Simulation summary

[r²SCAN, harmonic] dinickel silicide (P-62m, #189): minimum optical phonon frequency at q = 0 (r2SCAN, imaginary given as negative) = 150 cm⁻¹, r2SCAN maximum zone-center phonon frequency without the nonanalytic correction = 412 cm⁻¹, min. cell-doubling phonon freq. (r2SCAN, imaginary as negative) = 91 cm⁻¹, largest imaginary phonon frequency (r2SCAN, given as negative, 0 if none) = 0 cm⁻¹, r²SCAN maximum phonon frequency ω_max = 429 cm⁻¹, mode-averaged phonon frequency ω_avg from the r2SCAN meta-GGA = 242 cm⁻¹